Compound  System  Functional  Remark  Result
Pd_3/GaAs(110) (clean surface)  most stable isomer lying flat on the surface  r²SCAN+rVV10  the flat form isn't level  min. d(Pd–Pd), intracluster 2.78 Å; d_min(Ga_surf) 2.46 Å; qB(cluster) -0.58 e; net Hirshfeld spin moment of the cluster 0.0 μB; metal–support adhesion energy of the whole cluster, with the free cluster held in its adsorbed shape (positive if bound) 9.09 eV
cluster of 3 Pd atoms on Ti(0001)  most stable isomer lying flat on the surface  DFT (PBEsol)  the program warned about an electronic state; the slab's magnetism may be an artefact  min. d(Pd–Pd), intracluster 2.83 Å; d_min(Ti_surf) 2.44 Å; net Hirshfeld spin moment of the cluster 0.0 μB; metal–support adhesion energy of the whole cluster, with the free cluster held in its adsorbed shape (positive if bound) 14.17 eV
Pd_5 cluster on α-cristobalite SiO2(101) functionalized with F at 4.9 per nm²  most favorable stacked or standing-up configuration  r²SCAN+rVV10  -  min. d(Pd–Pd), intracluster 2.53 Å; d_min(O_surf) 2.34 Å; qB(cluster) 0.07 e; net Hirshfeld spin moment of the cluster 2.0 μB; metal–support adhesion energy of the whole cluster, with the free cluster held in its adsorbed shape (positive if bound) 1.05 eV